| Crystal | Symmetry | Case | Method | Specific surface energy [J m⁻²] |
|---|---|---|---|---|
| MgCu₆Zn₆ (101̄1) surface | P6/mmm, no. 191 | film thickness 7.6 Å | PET-MAD-S 1.6 (machine-learned potential) | 1.41 |